{"formula": "amorphous Si2Ta2O9 on Si", "xc": "dielectric-dependent PBE0", "remark": "a learned potential made the glass; this method failed its lab check", "calculated forbidden gap width of the dielectric [eV]": 6.757}
{"formula": "Ni(001) on HfSiO4(100) (zircon structure)", "xc": "r2SCAN+rVV10", "remark": "this method failed a lab check: a work of adhesion's change between two substrates", "work of separation W_sep [J/m2]": 1.33, "work of adhesion W_ad (at most 2γ_metal) [J/m2]": 1.33, "θ_c [deg]": 123}
{"formula": "TaNi2(110)/AlAs(110) junction", "xc": "r2SCAN+rVV10", "remark": "this method failed a lab check: work of separation", "work of separation W_sep [J/m2]": 2.37}
{"formula": "Al(001) on Hf-ended HfB2(0001) (aluminium diboride structure)", "xc": "r2SCAN+rVV10", "work of separation W_sep [J/m2]": 4.05, "work of adhesion W_ad (at most 2γ_metal) [J/m2]": 2.39, "θ_c [deg]": 0, "interfacial distance [Å]": 2.32}
{"formula": "WSeTe/PtSe2 heterobilayer", "xc": "HSE06 with r2SCAN's spin-orbit shift", "calculated E_g(PtSe2) [eV]": 1.741, "calculated E_g(WSeTe) [eV]": 1.493}
{"formula": "Ba3As2O8(01-12)/Co3O4(110) junction", "xc": "r2SCAN+rVV10", "work of separation W_sep [J/m2]": 1.28, "shortest interatomic distance across the interface [Å]": 1.97, "interface dipole barrier [eV]": -1.96}
{"formula": "Sc3Si5/Si(100), with interfacial C", "xc": "DFT-r2SCAN", "interfacial energy σ [J/m2]": 0.95}
{"formula": "HgIn(01-12)/rhombohedral Ga2O3(01-12) junction", "xc": "r2SCAN+rVV10", "shortest interatomic distance across the interface [Å]": 2.29, "interface dipole barrier [eV]": -0.09}
{"formula": "Cu(110)/PtTe2(0001) junction", "xc": "r2SCAN+rVV10", "work of separation W_sep [J/m2]": 1.49, "shortest interatomic distance across the interface [Å]": 2.60, "ΔΦ (Cu relative to PtTe2) [eV]": 0.06}
{"formula": "Pt2Si3(0001)/RbSmS2(10-14) junction", "xc": "r2SCAN+rVV10", "remark": "this method failed a lab check: work of separation", "work of separation W_sep [J/m2]": 0.92}
{"formula": "ThIr5(10-10)/Bi2O2Se(112) junction", "xc": "r2SCAN+rVV10", "remark": "this method failed a lab check: work of separation", "work of separation W_sep [J/m2]": 2.26}
{"formula": "a-Al2O3/W3Sr interface", "xc": "DFT-r2SCAN", "remark": "a learned potential made the glass; this method failed a lab check: effective work function on HfO₂", "effective workfunction Φ_eff [eV]": 3.411}